## Cd8SeTe7 in P3m1, substitutional bismuth impurity at the tellurium site (Bi_Te) (site 1 of 7), 1/21 substitution
BLYP results
remark: doubtful: the moment doesn't fit the electron count, so bands are partly filled on this k-mesh
net spin moment of the cell: 0.570 μB
largest spin moment on one atom: 0.127 μB

## ZrHfSSe3, neutral selenium monovacancy (V_Se) (site 1 of 3) in a sheet, simulation box of 48 atoms
r2SCAN+D3(BJ)-ATM results
remark: doubtful: the moment doesn't fit the electron count, so bands are partly filled on this k-mesh
net spin moment of the cell: 1.008 μB
largest spin moment on one atom: 0.068 μB

## Ti2MoCo6Ni3 intermetallic in R3m, neutral nickel on the cobalt site (Ni_Co) (next to 6 Co, 1 Mo, 2 Ni and 3 Ti), simulation box of 36 atoms
PBEsol results
remark: doubtful
net spin moment of the cell: 1.659 μB

## Mo2S2SeTe, substitutional phosphorus impurity at the selenium site (P_Se) in a sheet, 1/6 substitution
LDA results
net spin moment of the cell: 0.991 μB
largest spin moment on one atom: 0.352 μB

## rock-salt SrPo, substitutional arsenic impurity at the polonium site (As_Po), 1/16 substitution
r2SCAN results
remark: doubtful
net spin moment of the cell: 0.250 μB
largest spin moment on one atom: 0.144 μB

## CoCs2S2F in P-3m1, neutral interstitial fluorine (F_i), simulation box of 24 atoms
PBEsol results
net spin moment of the cell: 1 μB
largest spin moment on one atom: 0.120 μB

## barium molybdenum oxide Ba3MoO6 in C2/m, substitutional phosphorus impurity at the oxygen site (P_O) (4-fold site), 1/18 substitution
vdW-DF2 results
net spin moment of the cell: 1 μB
largest spin moment on one atom: 0.321 μB

## In4P2AsSb in P3m1, substitutional germanium impurity at the indium site (Ge_In) (next to 3 P and 1 Sb), 1/16 substitution
LDA results
remark: doubtful
net spin moment of the cell: 0.434 μB
largest spin moment on one atom: 0.053 μB